ScAl2N3 (P-6m2), neutral Al vacancy (site 3 of 3), 48-atom cell / DFT-PBEsol (remark: doubtful: the moment doesn't fit the electron count, so bands are partly filled on this k-mesh) / net magnetic moment of the simulation cell (spin only) 2.059 Bohr magnetons / maximum local spin moment 0.270 Bohr magnetons
intermetallic Mg2In4Ga (P1), substitutional tin impurity at the indium site (Sn_In) (site 8 of 8), 1/16 substitution / hybrid DFT (HSE06) / substitution energy 0.09 eV
In3N2P (Cc), substitutional germanium impurity at the phosphorus site (Ge_P), 1/6 substitution / hybrid DFT (HSE06) (remark: doubtful: it includes the strain energy of another functional's geometry) / substitution energy 1.92 eV
In5AlAs4Sb2 (P1), Se substituting for Sb (next to 1 Al and 3 In), 1 in 4 / optPBE-vdW (remark: doubtful: it includes the strain energy of another functional's geometry) / substitution energy -0.56 eV
magnesium zinc selenide (MgZn5Se6) (P-62m) / BLYP (remark: doubtful: it includes the strain energy of another functional's geometry) / E_f -0.74 eV per atom
TiCrC2 (P63/mmc), neutral C vacancy, 32-atom cell / MS1 / electronic density of states near the Fermi level (within about 0.4 eV) 0.355 states/eV per atom
strontium iron oxide (Sr2FeO3) (Immm), (001) facet, t_film = 12.4 Å / hybrid DFT (HSE06) (remark: doubtful) / electron affinity χ 1.00 eV
W3VS7Te (P3m1) / r2SCAN+D3(BJ) / electronic density of states near the Fermi level (within about 0.4 eV) 0.112 states/eV per atom / spin polarisation near the Fermi level -50.37 % / maximum local spin moment 0.821 Bohr magnetons
intermetallic BaHg2 (Imma), (110) facet, t_film = 10.8 Å / DFT (r2SCAN) / nearest-neighbor distance averaged over all atoms 3.165 Å / geometric slab thickness excluding atomic radii 10.09 Å / shortest interatomic distance d_min 2.986 Å
YFe2GeP (I4mm) / PBEsol+SOC / electronic density of states near the Fermi level (within about 0.2 eV) 0.605 states/eV per atom
gold copper silicide (Au2Cu8Si), (100)-oriented film, thickness t ≈ 13 Å (ordered-cell indices), Ag substitution at the outermost Au sites / DFT (r2SCAN) (remark: doubtful) / electronic density of states near the Fermi level (within about 0.2 eV) 0.267 states/eV per atom
Li3TaSSe3 (R3m), substitutional arsenic impurity at the selenium site (As_Se), 1/12 substitution / r2SCAN+D3(BJ) / substitution energy 2.75 eV
lithium scandium rhodium oxide (Li2ScRhO4) (P2/m) / hybrid DFT (HSE06) / calculated maximum bandgap in the neighbourhood of the Fermi energy 3.133 eV / calculated energy gap between occupied and unoccupied states 3.133 eV
intermetallic Zr2InSn (P4/mmm), substitutional cadmium impurity at the indium site (Cd_In), 1/8 substitution / hybrid DFT (HSE06) / electronic density of states near the Fermi level (within about 0.4 eV) 0.430 states/eV per atom
intermetallic Mg2PdAu8 (C2/m), (110) facet, t_film = 7.8 Å / DFT-PBEsol / surface energy per unit area 1.36 J m⁻²
Bi2S2Te (R3m) / evGW0@PBEsol / calculated minimum direct band gap 1.133 eV
ruthenium oxide (Ru2O5) (C2/c), substitutional carbon impurity at the oxygen site (C_O) (site 3 of 3), 1/20 substitution / mBEEF (remark: doubtful: it includes the strain energy of another functional's geometry) / substitution energy 4.60 eV
α-PbO2-type SnO2, substitutional lutetium impurity at the tin site (Lu_Sn), 1/8 substitution / optPBE-vdW / net magnetic moment of the simulation cell (spin only) 1 Bohr magnetons / maximum local spin moment 0.134 Bohr magnetons
lanthanum ruthenium palladium silicide (LaRuPdSi2) (I-4m2) / vdW-DF2 / electronic density of states near the Fermi level (within about 0.2 eV) 0.573 states/eV per atom
HfVMo14 (Cmmm) / DFT-PBEsol / electronic density of states near the Fermi level (within about 0.4 eV) 0.569 states/eV per atom
CoTeO3 (Pnma), (001) facet, t_film = 5.3 Å / PBEsol+DMFT (remark: not the ground state) / calculated band-gap energy 3.62 eV
intermetallic Mg5HfAg4 (P4/mmm), (110) facet, t_film = 4.5 Å / hybrid DFT (HSE06) / calculated band-gap energy 0.00 eV
indium gallium antimonide (InGa4Sb5) (I-4), (100) facet, t_film = 19.6 Å / DFT (r2SCAN) / surface energy per unit area 0.74 J m⁻²
ruthenium silver oxide (RuAgO4) (C2/c), substitutional cobalt impurity at the ruthenium site (Co_Ru), 1/4 substitution / HISS / electronic density of states near the Fermi level (within about 0.4 eV) 0.156 states/eV per atom